Simulation summary

Task: estimate the r2SCAN+rVV10 result for tetragonal BaNiSn3 (I4mm).
Answer: density of states within about 0.2 eV of the Fermi energy 0.358 states/eV per atom